Computed values

Q: What does rMS-RPBEl give for orthorhombic SiSe2?
A: The theoretical band gap Eg is 2.2 eV.
Measurements on SiSe2 (phase not stated) find a band gap of 2.4 eV.

Q: What does r2SCAN give for Pb2Sn2SSe3 (Pmm2) (-0.75% uniaxial strain along [010]) (remark: doubtful: the gap is so narrow that the bands may be crossed or inverted)?
A: The theoretical band gap Eg is 0.1 eV.

Q: What does PBEsol+DMFT give for Zr2Ru3Si (R-3m)?
A: The theoretical band gap Eg is 0.0 eV.

Task: estimate the PBEsol0 result for Ca2HfSnO6 (C2/m).
Answer: theoretical band gap Eg 6.6 eV

Task: estimate the LDA (VWN) result for Be4SeTe3 (P-4m2) (at 6 GPa).
Answer: theoretical band gap Eg 1.6 eV

Task: estimate the r2SCAN result for Mg4InNbO8 (F-43m).
Answer: theoretical band gap Eg 3.6 eV

Task: estimate the optB86b-vdW result for ordered Sr0.5Ca0.5Br (R-3m).
Answer: theoretical band gap Eg 0.0 eV

Task: estimate the HSE06 result for Au2CdSiS4 (Pmn21).
Answer: theoretical band gap Eg 2.4 eV